Calculated properties

Calculations on NbBO₄ (space group I4₁/amd, #141) (temperature: 300, grain: 20, mass of: Nb, mass: 50.9) with Boltzmann equation in r2SCAN, with Nb's mass set to 50.9 yield a coherence fraction κ_C/(κ_P + κ_C) at room temperature from r2SCAN BTE calculations with one element's mass modified of 1 %, a Γ_4ph/Γ_total of heat-carrying phonons at room temperature (r2SCAN, BTE, mass of one element changed) of 2 %, a phonon mean free path at 50% cumulative lattice thermal conductivity at room temperature (BTE, r2SCAN, one element's mass changed) of 75.3 nm and a κ_l,avg (T = 300 K, grain size 20 nm, BTE/r2SCAN, mass of one species altered) of 12.96 W/(m K).
Calculations on LiSi₂As₃ (space group Cc, #9) (temperature: 300, grain: 50, mass of: Si, mass: 72.6) with Boltzmann equation in r2SCAN, with Si's mass set to 72.6 yield a coherence fraction κ_C/(κ_P + κ_C) at room temperature from r2SCAN BTE calculations with one element's mass modified of 1 %, a Γ_4ph/Γ_total of heat-carrying phonons at room temperature (r2SCAN, BTE, mass of one element changed) of 9 %, a phonon mean free path at 50% cumulative lattice thermal conductivity at room temperature (BTE, r2SCAN, one element's mass changed) of 169.1 nm and a κ_l,avg (T = 300 K, grain size 50 nm, BTE/r2SCAN, mass of one species altered) of 4.11 W/(m K).
With Boltzmann equation in r2SCAN, with Sb's mass set to 72.6, we obtain for Zn2GaSbN4 (space group Pc) (temperature: 300, mass of: Sb, mass: 72.6) a coherence fraction κ_C/(κ_P + κ_C) at room temperature from r2SCAN BTE calculations with one element's mass modified of 0.0 %, a Γ_4ph/Γ_total of heat-carrying phonons at room temperature (r2SCAN, BTE, mass of one element changed) of 5 % and a phonon mean free path at 50% cumulative lattice thermal conductivity at room temperature (BTE, r2SCAN, one element's mass changed) of 420.6 nm.
With Boltzmann equation in r2SCAN+rVV10, with Mg's mass set to 190, we obtain for Y₂MgCBr₄ (space group P3̄m1, #164) (temperature: 300, mass of: Mg, mass: 190.0) a coherence fraction κ_C/(κ_P + κ_C) at room temperature from r2SCAN BTE calculations with one element's mass modified of 2 %, a Γ_4ph/Γ_total of heat-carrying phonons at room temperature (r2SCAN, BTE, mass of one element changed) of 6 % and a phonon mean free path at 50% cumulative lattice thermal conductivity at room temperature (BTE, r2SCAN, one element's mass changed) of 33.1 nm.
With Boltzmann equation in r2SCAN, with Lu's mass set to 45, we obtain for Cs4LuSc3O8 (space group P1) (temperature: 300, mass of: Lu, mass: 45.0) a coherence fraction κ_C/(κ_P + κ_C) at room temperature from r2SCAN BTE calculations with one element's mass modified of 47 %, a Γ_4ph/Γ_total of heat-carrying phonons at room temperature (r2SCAN, BTE, mass of one element changed) of 24 % and a phonon mean free path at 50% cumulative lattice thermal conductivity at room temperature (BTE, r2SCAN, one element's mass changed) of 1.1 nm.
Calculations on the lanthanum actinium aluminum oxide LaAcAl₂O₆ (space group Fm3̄m, #225) (temperature: 300, grain: 20, mass of: Ac, mass: 139.0) with Boltzmann equation in r2SCAN, with Ac's mass set to 139 yield a coherence fraction κ_C/(κ_P + κ_C) at room temperature from r2SCAN BTE calculations with one element's mass modified of 7 %, a Γ_4ph/Γ_total of heat-carrying phonons at room temperature (r2SCAN, BTE, mass of one element changed) of 15 %, a phonon mean free path at 50% cumulative lattice thermal conductivity at room temperature (BTE, r2SCAN, one element's mass changed) of 4.7 nm and a κ_l,avg (T = 300 K, grain size 20 nm, BTE/r2SCAN, mass of one species altered) of 6.29 W/(m K).
Calculations on wolframite-type ScTaO4 (space group P2/c) (temperature: 300, mass of: Sc, mass: 88.9) with Boltzmann equation in r2SCAN, with Sc's mass set to 88.9 yield a coherence fraction κ_C/(κ_P + κ_C) at room temperature from r2SCAN BTE calculations with one element's mass modified of 4 %, a Γ_4ph/Γ_total of heat-carrying phonons at room temperature (r2SCAN, BTE, mass of one element changed) of 4 %, a phonon mean free path at 50% cumulative lattice thermal conductivity at room temperature (BTE, r2SCAN, one element's mass changed) of 35.5 nm, a κ_ph,a (300 K, r2SCAN BTE, modified mass for one atomic species) of 10.06 W/(m K), a phonon thermal conductivity along the b axis at room temperature from r²SCAN Boltzmann transport calculations with the mass of one atomic species modified of 7.16 W/(m K) and a c-axis lattice thermal conductivity at room temperature from the Boltzmann transport equation in r2SCAN with the atomic mass of one element altered of 12.53 W/(m K).
With Boltzmann equation in r2SCAN, with Al's mass set to 102.9, we obtain for AlRh(BO₃)₂ (space group R3̄, #148) (temperature: 300, grain: 20, mass of: Al, mass: 102.9) a coherence fraction κ_C/(κ_P + κ_C) at room temperature from r2SCAN BTE calculations with one element's mass modified of 1 %, a Γ_4ph/Γ_total of heat-carrying phonons at room temperature (r2SCAN, BTE, mass of one element changed) of 2 %, a phonon mean free path at 50% cumulative lattice thermal conductivity at room temperature (BTE, r2SCAN, one element's mass changed) of 124.0 nm and a κ_l,avg (T = 300 K, grain size 20 nm, BTE/r2SCAN, mass of one species altered) of 7.61 W/(m K).
Calculations on YAlO3 (space group Pnma) (temperature: 300, grain: 20, mass of: Y, mass: 27.0) with Boltzmann equation in r2SCAN, with Y's mass set to 27 yield a coherence fraction κ_C/(κ_P + κ_C) at room temperature from r2SCAN BTE calculations with one element's mass modified of 5 %, a Γ_4ph/Γ_total of heat-carrying phonons at room temperature (r2SCAN, BTE, mass of one element changed) of 5 %, a phonon mean free path at 50% cumulative lattice thermal conductivity at room temperature (BTE, r2SCAN, one element's mass changed) of 41.2 nm and a κ_l,avg (T = 300 K, grain size 20 nm, BTE/r2SCAN, mass of one species altered) of 6.64 W/(m K).
Calculations on the cesium silver cadmium selenide CsAgCdSe₂ (space group P2₁/c, #14) (temperature: 300, mass of: Se, mass: 127.6) with Boltzmann equation in r2SCAN+rVV10, with Se's mass set to 127.6 yield a coherence fraction κ_C/(κ_P + κ_C) at room temperature from r2SCAN BTE calculations with one element's mass modified of 31 %, a Γ_4ph/Γ_total of heat-carrying phonons at room temperature (r2SCAN, BTE, mass of one element changed) of 14 %, a phonon mean free path at 50% cumulative lattice thermal conductivity at room temperature (BTE, r2SCAN, one element's mass changed) of 19.3 nm, a κ_ph,a (300 K, r2SCAN BTE, modified mass for one atomic species) of 0.57 W/(m K), a phonon thermal conductivity along the b axis at room temperature from r²SCAN Boltzmann transport calculations with the mass of one atomic species modified of 0.52 W/(m K) and a c-axis lattice thermal conductivity at room temperature from the Boltzmann transport equation in r2SCAN with the atomic mass of one element altered of 0.48 W/(m K).
With Boltzmann equation in r2SCAN+rVV10, with O's mass set to 300, we obtain for Tm₂PtO₂Se₂Cl₂ (space group P3̄m1, #164) (temperature: 300, mass of: O, mass: 300.0) a coherence fraction κ_C/(κ_P + κ_C) at room temperature from r2SCAN BTE calculations with one element's mass modified of 1 %, a Γ_4ph/Γ_total of heat-carrying phonons at room temperature (r2SCAN, BTE, mass of one element changed) of 6 %, a phonon mean free path at 50% cumulative lattice thermal conductivity at room temperature (BTE, r2SCAN, one element's mass changed) of 170.9 nm, a κ_ph,a (300 K, r2SCAN BTE, modified mass for one atomic species) of 32.42 W/(m K), a phonon thermal conductivity along the b axis at room temperature from r²SCAN Boltzmann transport calculations with the mass of one atomic species modified of 32.42 W/(m K) and a c-axis lattice thermal conductivity at room temperature from the Boltzmann transport equation in r2SCAN with the atomic mass of one element altered of 0.49 W/(m K).
Calculations on the magnesium mercury oxide Mg₄HgO₅ (space group R3̄m, #166) (temperature: 300, mass of: Hg, mass: 24.3) with Boltzmann equation in r2SCAN, with Hg's mass set to 24.3 yield a coherence fraction κ_C/(κ_P + κ_C) at room temperature from r2SCAN BTE calculations with one element's mass modified of 3 %, a Γ_4ph/Γ_total of heat-carrying phonons at room temperature (r2SCAN, BTE, mass of one element changed) of 9 % and a phonon mean free path at 50% cumulative lattice thermal conductivity at room temperature (BTE, r2SCAN, one element's mass changed) of 14.9 nm.